We ran ωB97X on Mg₂Al₂Te₄Se (P-3m1, trigonal) (uniaxial strain ∥ [1-100]: -0.5%) and found that its calculated smallest direct gap is 6.113 eV.